Calculated properties

Ba2AlNbO6 [Fm-3m], on the lattice of Ba2AlBiO6 by HSEsol → theoretical direct band gap 4.534 eV
BaZrSb2O8 [P-3m1, No. 164], same cell size and shape as BaZrP2O8 by mBJ → theoretical direct band gap 4.929 eV
BeZnS2 [R3m, No. 160], (0001) biaxial strain, ε = +0.8% by DD-RSH-CAM → theoretical direct band gap 5.062 eV
strontium thioaluminate [I422, No. 97] by LDA → theoretical direct band gap 3.757 eV